DFT results

MoB (molybdenum monoboride) (No. 141), +0.8% biaxial strain in the (100) plane
functional: hybrid DFT (HSE06)
lowest optical phonon at the zone centre (negative if imaginary): 163.4 cm⁻¹

Sn2Pt2S7Te (Cm)
functional: r2SCANh
calculated band gap: 1.1 eV